DFT results

## SrPbGe2O6 (Fm-3m)
hybrid DFT (HSE06) results
ΔH_f: -1.83 eV atom⁻¹

## Na2UO4 (Cmmm)
GAM results
remark: without LO-TO splitting
ω_max(Γ): 668 cm-1

## laitakarite (Bi4Se3) (R-3m, #166), +1.2% uniaxial strain along [0001]
r²SCAN+D3(BJ) results
average lateral strain: -0.275 %

## NiPd2Fe (P4/mmm, #123), +1% biaxial strain in the (001) plane
HSE03 results
net spin moment: 1.31 μ_B/atom

## Hg3SeTe2 (Cc, #9)
hybrid DFT (HSE06) results
calculated band-gap energy: 0.00 eV

## Cu2B2SSe3 (Pc, #7)
DFT (PBEsol) results
remark: doubtful: it relaxed to a cell whose proportions differ from the given one's by over 8%
CBM effective mass: 0.42 m₀

## LaInHgTe3 (Cmcm, #63)
DFT (r2SCAN) results
CBM effective mass: 0.38 m₀

## In3Al2P5 (R3m), -3% biaxial strain in the (11-20) plane, other dimensions held
optPBE-vdW results
m_h* (harmonic average over directions): 0.278 m₀

## CrPt2 (Cmcm, #63)
DFT (r2SCAN) results
net spin moment: 1.05 μ_B/atom

## C2H6N10O2 (P-1, #2)
HSE06+D3(BJ) results
lowest zone-centre optic mode frequency (negative when imaginary): 59.69 cm-1

## Sn7Si2C (R3m, #160)
SOGGA results
ΔH_f: 0.54 eV atom⁻¹

## LuBiO4 (I41/a, #88)
DFT (r2SCAN) results
calculated minimum direct band gap: 1.202 eV